According to r²SCAN, intermetallic ScFeRh2 in P4/mmm has a volume-normalised absorption cross-section of a small spherical particle in water over 400–700 nm of 12 μm²/μm³ and a volume-normalised absorption cross-section of a small spherical particle in water over 700–1350 nm of 3.7 μm²/μm³.

At the r2SCAN+rVV10 level, Tl3Bi2CrTe6 (thallium bismuth chromium telluride) in C2/m shows a magnetic moment on the bismuth atom of 0.03 μB and a magnetic moment on the chromium atom of 3.23 μB.

According to HSE, Ni(O2)2F2 in Pca21 has a theoretical smallest valence-to-conduction band separation at the same k-point of 3.17 eV.

At the r2SCAN shifted to the HSE06 gap level, Ca3TaAs3O in Pnma shows a refractive index for 589 nm light polarised parallel to the a-axis of 2.89, a RI at 589 nm (along b) of 3.67 and a n (E ∥ c, λ = 589 nm) of 3.79.

According to r²SCAN, La2Cu4Zn3In in P-4m2 has a calculated density of 7.37 g/cm³.

According to r²SCAN, Y2ScInS6 in R3 has an avg. Bader vol. (Y) of 14.8 Å³, an avg. Bader vol. (Sc) of 10.3 Å³, an avg. Bader vol. (In) of 15.6 Å³ and an avg. Bader vol. (S) of 29.9 Å³.

According to r²SCAN, zirconium pyrovanadate in Pa-3 has a magnitude of CQ(V) of 2.94 MHz and a frequency of the uppermost V NQR line of 0.630 MHz.

At the r²SCAN level, LaRh2As2 (lanthanum rhodium arsenide) in C2/m shows a spectral reflectance R(λ) at 450 nm of 41 %, a spectral reflectance R(λ) at 550 nm of 45 %, a spectral reflectance R(λ) at 633 nm of 48 % and a spectral reflectance R(λ) at 650 nm of 49 %.

According to r2SCAN+U+rVV10 shifted to the HSE06 gap, NiGa2Cl8 (nickel gallium chloride) in C2/c has a n∞ of 1.78, a high-frequency relative permittivity of 3.17, a n at 589 nm of 1.81, a zero-frequency electronic birefringence Δn(0) of 0.043, an optical birefringence at 589 nm of 0.047 and an Abbe no. of 37.

At the r2SCAN+rVV10 level, RbAgTe (rubidium silver telluride) in P63/mmc shows an electron occupation of the 5p subshell per tellurium atom of 5.0 and a normalized first moment of the occupied Te 5p projected density of states about the VBM of -2.20 eV.

According to r²SCAN, Ca3La2Au4 in P21/c has an electric field gradient Vzz at La of -1.91 ×10²¹ V/m², a La quadrupolar asymmetry parameter ηQ of 0.49, a magnitude of CQ(La) of 9.54 MHz and a frequency of the uppermost La NQR line of 1.99 MHz.

According to r2SCAN+rVV10 shifted to the HSE06 gap, C12H17N3O2S in Pc has a photon energy hν at the 1 per micron onset of direct absorption of 4.50 eV, a theoretical onset–gap separation (E_onset − E_gap) of 0.04 eV, a photon energy hν at the 10 per micron onset of direct absorption of 4.58 eV, a direct optical absorption coefficient α at λ = 589 nm of 0.00 per μm and a η_max of an ideal 0.5 μm thick solar cell (direct transitions only) of 0.0 %.

According to r²SCAN, Mg4Pd2Ag in R-3m has a volume-normalised absorption cross-section of a small spherical particle in water over 400–700 nm of 28 μm²/μm³ and a volume-normalised absorption cross-section of a small spherical particle in water over 700–1350 nm of 2.3 μm²/μm³.

According to r²SCAN, Ba2ScSnO6 (barium scandium tin oxide) in Fm-3m has an electron occupation of the 5p subshell per barium atom of 5.9, a DOS-weighted average of E − EF over occupied Ba 5p states of -10.27 eV, an electron occupation of the 3d subshell per scandium atom of 1.3, a DOS-weighted average of E − EF over occupied Sc 3d states of -2.17 eV, an electron occupation of the 5s subshell per tin atom of 0.6 and a DOS-weighted average of E − EF over occupied Sn 5s states of -5.86 eV.

At the r²SCAN level, Cu2P (copper phosphide) in Fm-3m shows a volume-normalised absorption cross-section of a small spherical particle in water over 400–700 nm of 31 μm²/μm³ and a volume-normalised absorption cross-section of a small spherical particle in water over 700–1350 nm of 2.1 μm²/μm³.

At the r²SCAN level, Y2FeCo3Si4 in P-4m2 shows a width of the photon-energy range with hyperbolic dispersion of 0.00 eV and a mean imaginary part of the interband dielectric function from 800 to 2500 nm of 27.

According to r²SCAN, Heusler Rh2MnSn in Fm-3m has a plasma frequency of 4.84 eV, a vF,rms of 6.87 ×10⁵ m/s, a product of resistivity and mean free path of 15.6 ×10⁻¹⁶ Ω m² and a transport spin polarization Pt of 86 %.

At the r²SCAN level, intermetallic BaZnIn2Al in I-4m2 shows an electric field gradient Vzz at Ba of 3.31 ×10²¹ V/m², a Ba quadrupolar asymmetry parameter ηQ of 0.00, a magnitude of CQ(Ba) of 18.9 MHz, a frequency of the uppermost Ba NQR line of 9.43 MHz, an electric field gradient Vzz at Zn of -3.53 ×10²¹ V/m² and a Zn quadrupolar asymmetry parameter ηQ of 0.00.

At the r²SCAN level, InZrTe in P4/nmm shows an unscreened free-carrier plasma energy ħω_p of 4.18 eV, a smallest principal Drude plasma energy ħω_p of 2.70 eV, a position of the lowest plasmon resonance of 15.84 eV, an opaque-surface solar absorptance α_sol of 53 %, a daylight transmission at 10 nm thickness of 35 % and a width of the photon-energy range with hyperbolic dispersion of 0.00 eV.

At the r²SCAN level, the 119Sn Mössbauer resonance in intermetallic BaPd3Sn2 in P6/mmm shows a δIS (Sn, rel. to CaSnO3 or SnO2) of 1.77 mm/s, a quadrupole splitting (QS) at the Sn site of 1.03 mm/s, an electric field gradient Vzz at Sn of -12.4 ×10²¹ V/m² and a Sn quadrupolar asymmetry parameter ηQ of 0.00.

At the r²SCAN level, AgCuHgSnS4 in I-4 shows a spectral reflectance R(λ) at 450 nm of 24 %, a spectral reflectance R(λ) at 550 nm of 24 %, a spectral reflectance R(λ) at 633 nm of 26 % and a spectral reflectance R(λ) at 650 nm of 27 %.

According to r²SCAN, Mg4Ag5Sn in P4/mmm has a mean Bader effective charge QB of Mg of 1.56 e, a mean Bader effective charge QB of Ag of -1.25 e and a mean Bader effective charge QB of Sn of 0.04 e.

At the r2SCAN+rVV10 level, potassium tetrachloroplumbate(II) in Pbam shows an effective mass of electrons of 0.84 m_0.

At the r2SCAN+U+rVV10 level, Fr2KCrCl6 (francium potassium chromium chloride) in Fm-3m shows an electron occupation of the 3p subshell per potassium atom of 6.0, a normalized first moment of the occupied K 3p projected density of states about the VBM of -11.38 eV, an electron occupation of the 3d subshell per chromium atom of 4.4, a normalized first moment of the occupied Cr 3d projected density of states about the VBM of -1.72 eV, an electron occupation of the 3p subshell per chlorine atom of 5.6 and a normalized first moment of the occupied Cl 3p projected density of states about the VBM of -1.25 eV.

At the r2SCAN+rVV10 level, YAgSe2 (yttrium silver selenide) in R-3m shows a mean Bader effective charge QB of Ag of 0.31 e, a mean Bader effective charge QB of Y of 1.98 e and a mean Bader effective charge QB of Se of -1.15 e.

At the r2SCAN shifted to the HSE06 gap level, MgGaAlS4 (magnesium gallium aluminum sulfide) in I-4 shows a n∞ of 2.15, a high-frequency relative permittivity of 4.61, a n at 589 nm of 2.22, a zero-frequency electronic birefringence Δn(0) of 0.012, an optical birefringence at 589 nm of 0.018 and an Abbe no. of 22.

At the r²SCAN level, Ga2SeO6 in P42/mnm shows a ratio of bulk to shear moduli (K/G) of 1.90, a longitudinal wave velocity of 7.80 km s⁻¹, a vt of 4.34 km s⁻¹, a mean sound speed of 4.83 km s⁻¹, a θ_Debye of 676 K and a minimum lattice thermal conductivity κ_min of 2.0 W m-1 K-1.

At the r2SCAN+rVV10 level, C20H14OS in P21/m shows a magnitude of CQ(S) of 30.3 MHz and a frequency of the uppermost S NQR line of 17.0 MHz.

According to r²SCAN, intermetallic ScPdPtSn in F-43m has a density of states at the Fermi energy including spin-orbit interaction of 0.42 per eV per atom.

At the HSE level, Pm3DyO6 (promethium dysprosium oxide) in R-3 (remark: 4f levels left out) shows a theoretical Eg of 5.47 eV.

According to r²SCAN, La2NiPd in P21/m has a spectral reflectance R(λ) at 450 nm of 51 %, a spectral reflectance R(λ) at 550 nm of 54 %, a spectral reflectance R(λ) at 633 nm of 56 % and a spectral reflectance R(λ) at 650 nm of 56 %.

At the r2SCAN+rVV10 shifted to the HSE06 gap level, C6H9N3O5 in P-1 shows a n∞ of 1.69, a high-frequency relative permittivity of 2.86, a n at 589 nm of 1.73, a zero-frequency electronic birefringence Δn(0) of 0.393, an optical birefringence at 589 nm of 0.430 and an Abbe no. of 26.